formula  space group  system  functional  remark  E_vac − E_CBM [eV]
W₂NbReS₈  -  nanosheet  SCAN  -  4.2
WO₂  P6₃/mmc  nanosheet, 2-layer slab  DFT (LDA)  -  5.3
HfSiO₄  I4₁/amd  (110)-oriented surface, 11.6 Å thick film  PBE0@PBE  -  2.4
ordered AlSe₀.₅S₀.₅  R3m  nanosheet, 4-layer slab  PBE+D3(BJ)  doubtful  4.1